Calculated properties

an O vacancy in a stack of amorphous Al2O3 between Mo(110) electrodes, 3.7 Å from the electrode's outer plane at interface 1, in the amorphous Al2O3, at a site bonded to 3 Al, 8.9×10¹³ per cm²
functional: HSE06
remark: one site in one model
number of Bader electrons that the electrode gains from the defect: 0.83
shortest distance across the vacancy, Al-Al: 3.37 Å

H transfer from adsorbed Cp to the Hf/N-terminated HfN(100) surface to form cyclo[CCHCHCHCH]* and H*
functional: rev-vdW-DF2
remark: this method missed its lab check; the program warned about an electronic state
activation barrier from the adsorbed reactant: 1.60 eV

pair of neutral Ar and Hg atoms in vacuum, lowest electronic state found, relative to the separated-atom limit
functional: scalar-relativistic CCSD(T)
remark: not checked against measurements
interaction energy (1 Å apart): 163.6 eV
interaction energy (1.1 Å apart): 108.5 eV
interaction energy (1.2 Å apart): 73.46 eV
interaction energy (1.3 Å apart): 50.40 eV
interaction energy (1.4 Å apart): 34.91 eV
interaction energy (1.5 Å apart): 24.39 eV

gas-phase reaction Ga(mmp)3 → Ga(mmp)2 + mmp, mmp: 1-methoxy-2-methyl-2-propoxo
functional: a collision-limit estimate on r²SCAN-D4//PBE0-D3(BJ)
remark: not checked against measurements
log10 of an upper bound on the high-pressure rate constant in s⁻¹ (200 °C): -18.9
log10 of an upper bound on the high-pressure rate constant in s⁻¹ (300 °C): -11.8
log10 of an upper bound on the high-pressure rate constant in s⁻¹ (400 °C): -6.8

monoclinic HfO2 (space group P21/c), interstitial Hf, net spin 0 μB at charge +4 and 1 μB at charge +3
functional: r2SCAN
remark: such barriers missed their lab check, and real ones can be far lower
Marcus capture barrier (electron capture at charge +4): 0.53 eV

ZrSi2 (space group No. 63)
functional: r²SCAN + defect scattering theory
remark: not checked against measurements
residual resistivity per at.% of excess Si (dilute limit, with Zr vacancy as the compensating defect): 67.0 μΩ cm

Au (space group Fm-3m), free-standing 0.99 nm diameter [111] nanowire, 31 atoms per repeat
functional: RPBE on rescaled r²SCAN geometries
remark: this method missed its lab check on elements' work functions
work function: 4.69 eV

ZnGaInO4 (space group No. 10), O(i)-O(i) pair, cation-ordered structure, lowest-energy configuration for each charge state
functional: HSE06
remark: the pair may not be bound; not checked against measurements
lowest principal value of the elastic dipole (positive if it expands the crystal) (charge 0): 16.4 eV
middle principal value of the elastic dipole (positive if it expands the crystal) (charge 0): 20.5 eV
highest principal value of the elastic dipole (positive if it expands the crystal) (charge 0): 29.4 eV